Relaxed structures from a DFT study of these cases:
- the etch step (*Si)2(*SiH)CH + F2(g) → (*Si)(*SiH)CHF + *SiF (F2 breaking the C-Si back bond; C in place of the reacting Si atom) on Si(100)-(2×1), with one H on each dimer atom
- the etch step F2(g) → F (on the site's neighbour Si) + F (on the site's neighbour Si), with the surface's Si-Si and Si-Si parted (the first reaction of F2 near the C-Si back bond of (*Si)2(*SiH)CH; C in place of the reacting Si atom) on Si(100)-(2×1), with one H on each dimer atom

They can include metastable forms, forms that only their symmetry keeps from distorting, and reference structures, such as a clean host or a free molecule. Many lattices were held, and may come from another functional. Learned potentials proposed many of the starting structures, and made any amorphous part.

A slab (1 C, 2 F, 24 H and 55 Si atoms), relaxed in r2SCAN+rVV10 with the first 32 atoms held:
82
Lattice="10.8715 0 0 0 10.8715 0 0 0 25" pbc="T T F"
H 0.806 0.806 6.005
H 6.239 0.804 6
H 1.912 1.912 6.005
H 7.35 1.914 6
H 3.524 3.524 6.005
H 8.957 3.522 6
H 4.63 4.63 6.005
H 10.068 4.632 6
H 0.804 6.239 6
H 6.242 6.242 6.005
H 7.348 7.348 6.005
H 1.914 7.35 6
H 3.522 8.957 6
H 8.959 8.959 6.005
H 4.632 10.068 6
H 10.066 10.066 6.005
Si 0 0 6.928
Si 5.436 0 6.928
Si 2.718 2.718 6.928
Si 8.154 2.718 6.928
Si 0 5.436 6.928
Si 5.436 5.436 6.928
Si 2.718 8.154 6.928
Si 8.154 8.154 6.928
Si 4.077 1.359 8.287
Si 9.513 1.359 8.287
Si 1.359 4.077 8.287
Si 6.795 4.077 8.287
Si 4.077 6.795 8.287
Si 9.513 6.795 8.287
Si 1.359 9.513 8.287
Si 6.795 9.513 8.287
Si 5.476 2.681 9.63
Si 8.191 5.406 9.645
Si 2.695 5.465 9.628
Si 5.399 8.194 9.637
Si 10.867 8.158 9.629
Si 2.736 10.839 9.647
Si 8.15 0.012 9.662
Si 10.843 2.727 9.653
Si 1.297 1.282 10.921
Si 4.085 4.065 10.875
Si 6.822 6.837 10.875
Si 1.327 6.808 11.024
Si 9.569 9.561 10.973
Si 6.801 1.352 11.092
Si 9.515 4.071 11.113
Si 4.056 9.492 11.111
Si 2.696 2.672 12.118
Si 5.513 5.426 12.154
Si 8.183 8.163 12.213
Si 0.15 10.74 12.396
Si 5.398 0.03 12.498
Si 8.147 2.706 12.519
Si 0.055 5.443 12.472
Si 2.635 8.131 12.477
Si 3.849 6.338 13.471
Si 1.602 4.043 13.645
Si 9.673 1.304 13.698
Si 3.942 1.491 13.7
Si 6.666 4.173 13.744
Si 9.494 6.897 13.696
Si 6.908 9.483 13.682
Si 1.511 9.373 14.2
C 3.177 4.862 14.446
Si 4.598 3.513 14.742
Si 0.567 2.324 14.928
Si 7.782 5.883 14.935
F 4.727 7.137 14.875
Si 8.681 10.422 14.942
Si 2.22 0.601 15.024
Si 10.299 8.671 15.031
Si 6.347 7.763 15.176
H 2.901 5.245 15.441
F 2.399 8.488 15.358
H 4.723 3.383 16.223
H 0.168 2.756 16.301
H 8.192 5.455 16.305
H 8.208 10.783 16.312
H 2.719 0.48 16.429
H 10.408 8.189 16.443
H 6.111 8.184 16.579

A slab (1 C, 2 F, 24 H and 55 Si atoms), relaxed in r2SCAN+rVV10 with the first 32 atoms held:
82
Lattice="10.8715 0 0 0 10.8715 0 0 0 25" pbc="T T F"
H 0.806 0.806 6.005
H 6.239 0.804 6
H 1.912 1.912 6.005
H 7.35 1.914 6
H 3.524 3.524 6.005
H 8.957 3.522 6
H 4.63 4.63 6.005
H 10.068 4.632 6
H 0.804 6.239 6
H 6.242 6.242 6.005
H 7.348 7.348 6.005
H 1.914 7.35 6
H 3.522 8.957 6
H 8.959 8.959 6.005
H 4.632 10.068 6
H 10.066 10.066 6.005
Si 0 0 6.928
Si 5.436 0 6.928
Si 2.718 2.718 6.928
Si 8.154 2.718 6.928
Si 0 5.436 6.928
Si 5.436 5.436 6.928
Si 2.718 8.154 6.928
Si 8.154 8.154 6.928
Si 4.077 1.359 8.287
Si 9.513 1.359 8.287
Si 1.359 4.077 8.287
Si 6.795 4.077 8.287
Si 4.077 6.795 8.287
Si 9.513 6.795 8.287
Si 1.359 9.513 8.287
Si 6.795 9.513 8.287
Si 8.131 0.023 9.638
Si 10.838 2.744 9.634
Si 2.686 5.468 9.621
Si 0.018 8.136 9.636
Si 5.41 8.188 9.633
Si 5.459 2.696 9.664
Si 8.198 5.397 9.657
Si 2.755 10.829 9.655
Si 1.327 1.345 10.892
Si 4.043 4.114 10.932
Si 6.813 6.83 10.892
Si 9.511 9.516 10.915
Si 6.806 1.351 11.092
Si 9.544 4.067 11.122
Si 1.36 6.793 11.052
Si 4.088 9.485 11.118
Si 2.737 2.651 12.167
Si 5.51 5.417 12.164
Si 8.174 8.148 12.233
Si 0.008 10.856 12.231
Si 8.165 2.698 12.503
Si 0.101 5.408 12.492
Si 2.745 8.056 12.484
Si 5.456 10.866 12.501
Si 9.647 1.293 13.743
Si 3.999 1.456 13.709
Si 6.703 4.157 13.707
Si 9.483 6.85 13.691
Si 6.862 9.383 13.738
Si 1.309 9.548 13.686
Si 1.464 4.372 14.238
Si 3.784 6.693 14.225
C 3.312 4.848 14.634
Si 4.685 3.474 14.746
Si 2.258 0.451 14.91
Si 0.636 2.205 14.947
Si 7.702 5.904 14.908
Si 5.946 7.523 14.937
Si 10.397 8.636 14.927
Si 8.691 10.335 14.939
F 0.751 5.234 15.447
F 2.917 7.407 15.431
H 3.148 5.022 15.716
H 4.906 3.257 16.205
H 2.661 0.064 16.292
H 8.07 5.502 16.296
H 10.777 8.263 16.317
H 8.321 10.705 16.336
H 0.223 2.444 16.366
H 5.696 7.932 16.354

A slab (1 C, 2 F, 24 H and 55 Si atoms), relaxed in r2SCAN+rVV10 with the first 32 atoms held:
82
Lattice="10.8715 0 0 0 10.8715 0 0 0 22.5" pbc="T T F"
H 0.806 0.806 6.005
H 6.239 0.804 6
H 1.912 1.912 6.005
H 7.35 1.914 6
H 3.524 3.524 6.005
H 8.957 3.522 6
H 4.63 4.63 6.005
H 10.068 4.632 6
H 0.804 6.239 6
H 6.242 6.242 6.005
H 7.348 7.348 6.005
H 1.914 7.35 6
H 3.522 8.957 6
H 8.959 8.959 6.005
H 4.632 10.068 6
H 10.066 10.066 6.005
Si 0 0 6.928
Si 5.436 0 6.928
Si 2.718 2.718 6.928
Si 8.154 2.718 6.928
Si 0 5.436 6.928
Si 5.436 5.436 6.928
Si 2.718 8.154 6.928
Si 8.154 8.154 6.928
Si 4.077 1.359 8.287
Si 9.513 1.359 8.287
Si 1.359 4.077 8.287
Si 6.795 4.077 8.287
Si 4.077 6.795 8.287
Si 9.513 6.795 8.287
Si 1.359 9.513 8.287
Si 6.795 9.513 8.287
Si 8.133 0.023 9.638
Si 5.454 2.696 9.641
Si 10.862 2.728 9.624
Si 8.141 5.43 9.607
Si 2.704 5.461 9.639
Si 0.043 8.122 9.641
Si 5.399 8.192 9.655
Si 2.746 10.838 9.685
Si 4.098 4.101 10.918
Si 6.797 6.82 10.909
Si 9.539 9.52 10.892
Si 1.38 1.398 10.953
Si 9.45 4.046 10.97
Si 6.775 1.345 11.073
Si 1.381 6.783 11.092
Si 4.062 9.463 11.171
Si 5.505 5.411 12.233
Si 8.155 8.196 12.201
Si 0.054 10.838 12.221
Si 2.711 2.829 12.283
Si 10.738 5.44 12.315
Si 8.191 2.676 12.429
Si 5.405 0.046 12.518
Si 2.766 8.005 12.632
Si 1.14 4 13.624
Si 9.587 1.218 13.673
Si 6.866 4.16 13.676
Si 9.465 6.911 13.652
Si 6.87 9.46 13.698
Si 1.344 9.58 13.745
Si 4 1.567 13.768
Si 4.312 6.511 13.914
F 1.639 5.15 14.671
Si 2.219 0.555 14.949
Si 0.44 2.172 14.92
Si 5.087 3.342 14.937
Si 7.756 5.967 14.917
Si 10.394 8.665 14.918
Si 8.664 10.339 14.922
Si 6.061 7.667 14.96
C 4.211 5.061 15.312
H 3.233 4.956 15.766
H 0.035 2.605 16.289
H 5.472 2.861 16.294
H 8.181 5.558 16.285
H 5.743 8.103 16.347
H 10.729 8.24 16.308
H 8.3 10.747 16.31
H 2.571 0.203 16.355
F 5.053 5.516 16.384

A slab (1 C, 2 F, 24 H and 55 Si atoms), relaxed in r2SCAN+rVV10 with the first 32 atoms held:
82
Lattice="10.8715 0 0 0 10.8715 0 0 0 22.5" pbc="T T F"
H 0.806 0.806 6.005
H 6.239 0.804 6
H 1.912 1.912 6.005
H 7.35 1.914 6
H 3.524 3.524 6.005
H 8.957 3.522 6
H 4.63 4.63 6.005
H 10.068 4.632 6
H 0.804 6.239 6
H 6.242 6.242 6.005
H 7.348 7.348 6.005
H 1.914 7.35 6
H 3.522 8.957 6
H 8.959 8.959 6.005
H 4.632 10.068 6
H 10.066 10.066 6.005
Si 0 0 6.928
Si 5.436 0 6.928
Si 2.718 2.718 6.928
Si 8.154 2.718 6.928
Si 0 5.436 6.928
Si 5.436 5.436 6.928
Si 2.718 8.154 6.928
Si 8.154 8.154 6.928
Si 4.077 1.359 8.287
Si 9.513 1.359 8.287
Si 1.359 4.077 8.287
Si 6.795 4.077 8.287
Si 4.077 6.795 8.287
Si 9.513 6.795 8.287
Si 1.359 9.513 8.287
Si 6.795 9.513 8.287
Si 2.72 0.019 9.61
Si 8.131 0.02 9.639
Si 5.457 2.695 9.64
Si 2.691 5.452 9.64
Si 0.028 8.111 9.643
Si 5.426 8.163 9.623
Si 10.834 2.754 9.656
Si 8.196 5.403 9.679
Si 1.335 1.367 10.921
Si 4.054 4.056 10.914
Si 6.773 6.774 10.936
Si 9.502 9.486 10.898
Si 4.107 9.58 10.966
Si 6.81 1.376 11.074
Si 1.371 6.778 11.094
Si 9.565 4.089 11.174
Si 10.827 0 12.206
Si 2.741 2.668 12.247
Si 8.183 8.097 12.227
Si 5.353 5.436 12.252
Si 2.719 8.293 12.312
Si 5.48 10.828 12.428
Si 8.107 2.747 12.519
Si 0.149 5.39 12.635
Si 4.131 6.953 13.583
Si 4.001 1.292 13.67
Si 9.53 1.256 13.707
Si 6.898 9.4 13.685
Si 1.237 9.553 13.652
Si 6.594 4.156 13.765
Si 9.439 6.805 13.75
Si 1.642 3.862 13.933
F 2.915 6.314 14.451
Si 2.182 0.403 14.896
Si 0.465 2.094 14.92
Si 4.839 3.059 14.945
Si 5.924 7.669 14.932
Si 10.355 8.624 14.921
Si 8.656 10.328 14.93
Si 7.59 5.931 14.956
C 3.088 3.83 15.359
H 2.713 2.962 15.934
H 2.587 0.006 16.277
H 0.134 2.438 16.336
H 5.344 2.628 16.282
F 3.156 4.842 16.313
H 5.512 8.093 16.301
H 10.782 8.292 16.311
H 8.26 10.702 16.319
H 7.946 5.569 16.359
